crystal & symmetry & theory & formation energy [eV/atom] \\
\hline
hexagonal Zr-Au-Al compound ZrAuAl & No. 194 & BEEF-vdW & -0.54 \\
RbZnP & P-6m2 & PET-OMat-S (machine-learned potential) & -0.42 \\